Al3GaO6 [R32] was studied in GGA-PBEsol, where its relative energy vs. R3 ordering equals 1.841 meV per atom.

Within SCAN, rhombohedral ScIn3O6 [No. 155] (remark: doubtful: it includes the strain energy of another functional's geometry) is found to have a relative energy vs. R3 ordering of -0.458 meV per atom.